Computed values

WMo2Te6 (P-6m2); a calculation of effective masses (r2SCAN on HSE06+D3's structure, without spin-orbit coupling) (remark: or more); hole mass in the heaviest direction: 50 mₑ
ScGeB (Cmcm); DFT-r2SCAN; density: 4.98 g/cm³; energy above competing phases: 290 meV/atom; cohesive energy: 5.15 eV/atom; states at Fermi level: 0.51 per eV per atom
CaGeO3 (R-3c); DFT-r2SCAN; energy above competing phases: 74 meV/atom
Ra2PtAu (Amm2); DFT-r2SCAN; formation energy: -0.72 eV/atom
AuZnGa (F-43m); DFT-r2SCAN; volume: 18.4 Å³/atom
Ba2LuNbO6 (Fm-3m); DFT-HSE06; theoretical least direct gap: 4.53 eV
BaCd2 (Imma); anisotropic Eliashberg theory in PBEsol; superconducting temperature by anisotropic Eliashberg theory: 0.1 K
PbSiO4 (I41/amd); DFT-r2SCAN; theoretical least direct gap: 0.89 eV
CsCrF7 (R3); DFT-HSE06; theoretical least direct gap: 2.93 eV
SnClF (tin(II) chloride fluoride) (Pnma); rev-vdW-DF2; formation energy: -1.80 eV/atom
NaHg (I2_13); DFT-r2SCAN; density: 7.48 g/cm³; cohesive energy: 1.02 eV/atom; states at Fermi level: 0.396 per eV per atom
CaRh2B2 (Fddd); phonons alone in r2SCAN, at 300 K; mean free path of electrons at 300 K in r2SCAN: 11.6 nm